Computed values

Q: What does DFT-r2SCAN give for Co3Pt [I4/mmm] (-4.5% uniaxial strain along [001], other dimensions held)?
A: The theoretical band gap is 0.00 eV.

Task: estimate the HSE06+D3(BJ) result for C$_{5}$H$_{7}$N$_{11}$O$_{6}$ [P$\bar{1}$] (at 1 GPa) (remark: doubtful: the cell isn't fully relaxed).
Answer: theoretical band gap 3.12 eV

Q: What does HSE06+D3 give for C7H4BrNO [P21] (at 4 GPa)?
A: The theoretical band gap is 3.39 eV.

Task: estimate the DFT-HSE06 result for cesium barium zinc telluride (Cs$_{2}$BaZn$_{2}$Te$_{4}$) [C2/m].
Answer: theoretical band gap 2.14 eV

Q: What does r2SCAN+D3(BJ) give for β-O [R-3m] (+2% biaxial strain in the (0001) plane, other dimensions held)?
A: The theoretical band gap is 2.43 eV.

Q: What does r2SCAN+D3(BJ)+SOC give for C$_{8}$H$_{28}$F$_{6}$N$_{2}$O$_{4}$V$_{2}$ [P$\bar{1}$] (at 1 GPa)?
A: The theoretical band gap is 2.11 eV.

Q: What does DFT-r2SCAN give for PS$_{3}$F [Pc] (+3.6% biaxial strain in the (100) plane)?
A: The theoretical band gap is 2.53 eV.

Q: What does SOGGA give for intermetallic Mn$_{2}$FePdNi$_{2}$ [P3m1]?
A: The theoretical band gap is 0.00 eV.

Q: What does BEEF-vdW give for ordered In$_{0.75}$Ga$_{0.25}$As$_{0.75}$Sb$_{0.25}$ [P4/mmm]?
A: The theoretical band gap is 0.00 eV.

Q: What does GW (G0W0 from r2SCAN) give for HfSi$_{3}$C$_{4}$ [P$\bar{4}$3m] (Imm2 order with 50% unlike pairs)?
A: The theoretical band gap is 2.15 eV.

Q: What does DFT-r2SCAN give for lithium silver fluoride (Li$_{2}$AgF$_{3}$) [P$\bar{3}$m1] (at 1.5 GPa)?
A: The theoretical band gap is 2.61 eV.

Q: What does DFT-HSE06 give for Pb2ZnS3 [I4/mmm]?
A: The theoretical band gap is 0.98 eV.